Simulation summary

Q: What does HSE06+D3 give for orthorhombic CO<sub>2</sub> in Pbcn, No. 60 ((100)-plane biaxial strain: -2.25%)?
A: The theoretical direct band gap is 8.380 eV.